Calculated properties

According to DD-PBE0 on HSE06 geometries, the (Al_Si + H_i) complex in beta-Si3N4 [P63/m] (charge -1, spin 1/2, about Cs symmetry, nucleus: N with 3 Si at 1.73 to 1.75 Å, 2.46 Å from the atom with the most spin) (remark: this charge is never the stable one) has an isotropic hyperfine parameter A_iso of ¹⁴N of 4.53 MHz, a ¹⁴N dipolar HFCC A_dip (A∥ = A_iso + 2A_dip) of 2.55 MHz, a quadrupolar coupling constant C_Q for nitrogen-14 of -2.33 MHz and a local spin population from Voronoi analysis of 0.041 electrons.
At the hybrid DFT (HSE06) level, Ti_i in hexagonal GaN (charge +1, spin 3/2, about C3v symmetry, nucleus: N with 4 Ga at 1.92 to 2.05 Å and 1 Ti at 2.18 Å, 2.18 Å from the atom with the most spin, mean of 3 alike) (remark: the ground state is unsure) shows an isotropic hyperfine parameter A_iso of ¹⁴N of 2.08 MHz, a ¹⁴N dipolar HFCC A_dip (A∥ = A_iso + 2A_dip) of -0.91 MHz, a quadrupolar coupling constant C_Q for nitrogen-14 of 0.24 MHz, a η of 0.48, a local spin population from Voronoi analysis of 0.130 electrons and a net s-electron spin within the atom's projector augmented-wave sphere of 0.003 electrons.